DFT results

At the r2SCAN+D3(BJ) level, ZnH2O2 (P-3m1) (remark: doubtful) shows a hole effective mass mh* harmonically averaged over directions of 1.246 m₀.